The (001) face of FeCo3Ge (iron cobalt germanide) (Cmcm, no. 63) (5.9 Å thick film) was studied in DFT (r2SCAN), where its density of states within about 0.2 eV of the Fermi energy equals 0.603 states/eV per atom, its spin polarization around the Fermi energy equals -41.20 % and its largest atomic spin magnetic moment equals 3.177 Bohr magnetons. Within r²SCAN+D3(BJ), the (110) surface of Cu4As (I4/m) (4.1 Å film) is found to have a density of states within about 0.2 eV of the Fermi energy of 0.539 states/eV per atom. Within hybrid DFT (HSE06), the Ti-Ta-Ru compound Ti3TaRu4 (P4/mmm, no. 123) is found to have a density of states within about 0.2 eV of the Fermi energy of 0.238 states/eV per atom. The (10-11) surface of La2Al2Se (R-3m) (14.9 Å film) was studied in hybrid DFT (HSE06), where its density of states within about 0.2 eV of the Fermi energy equals 0.406 states/eV per atom. Nb2CuCS2 (P3m1) was studied in HSEsol, where its density of states within about 0.2 eV of the Fermi energy equals 0.200 states/eV per atom. A thin (111)-oriented layer of Y-Fe-Ga compound Y2FeGa6 (about 15 Å thick, orientation given in the ordered crystal's axes, with aluminum in place of the outermost gallium) was studied in hybrid DFT (HSE06), where its density of states within about 0.2 eV of the Fermi energy equals 0.218 states/eV per atom, its spin polarization around the Fermi energy equals 4.46 % and its largest atomic spin magnetic moment equals 2.716 Bohr magnetons. the Fe-Rh-Al compound FeRh3Al2 (P4/mmm, no. 123) was studied in N12, where its density of states within about 0.2 eV of the Fermi energy equals 0.562 states/eV per atom, its spin polarization around the Fermi energy equals -66.31 % and its largest atomic spin magnetic moment equals 2.987 Bohr magnetons. Within optPBE-vdW, the (100) face of Ti-Ir-Ga compound TiIr2Ga (I4/mmm, no. 139) (4.1 Å thick film) is found to have a density of states within about 0.2 eV of the Fermi energy of 0.501 states/eV per atom. the (10-10) TiPo surface (P63/mmc, no. 194) (12.9 Å thick film) was studied in DFT (LDA), where its density of states within about 0.2 eV of the Fermi energy equals 1.119 states/eV per atom. Within DFT (r2SCAN), the (111) face of Rh-Ni compound RhNi3 (Pm-3m, no. 221) (6.2 Å thick film) is found to have a density of states within about 0.2 eV of the Fermi energy of 0.969 states/eV per atom, a spin polarization around the Fermi energy of -59.39 % and a largest atomic spin magnetic moment of 1.036 Bohr magnetons. The (110) face of Mg-Pt-Pd-Al compound MgPtPdAl (F-43m, no. 216) (4.4 Å thick film) was studied in r²SCAN+SOC, where its density of states within about 0.2 eV of the Fermi energy equals 0.421 states/eV per atom. Within DFT (r2SCAN), the (001) face of Sc-Hf-Ni compound ScHfNi (Pnma, no. 62) (7.6 Å thick film) is found to have a density of states within about 0.2 eV of the Fermi energy of 0.914 states/eV per atom. The (010) surface of Pd3CuGa2 (Ibam) (19.7 Å film) was studied in DFT (r2SCAN) (remark: doubtful), where its density of states within about 0.2 eV of the Fermi energy equals 0.310 states/eV per atom. ordered Mg0.5Zn0.5Hf0.5Zr0.5 (P4mm, no. 99) was studied in r²SCAN+SOC, where its density of states within about 0.2 eV of the Fermi energy equals 0.752 states/eV per atom and its ⟨vF⟩ equals 3.395 10⁵ m/s. Within hybrid DFT (HSE06), Hf2Ti2BiSb (hafnium titanium bismuth antimonide) (I4mm, no. 107) is found to have a density of states within about 0.2 eV of the Fermi energy of 0.475 states/eV per atom. Within hybrid DFT (HSE06), the (110) face of Hf2TaMoSi2 (hafnium tantalum molybdenum silicide) (Pmc21, no. 26) (9.7 Å thick film) is found to have a density of states within about 0.2 eV of the Fermi energy of 0.409 states/eV per atom.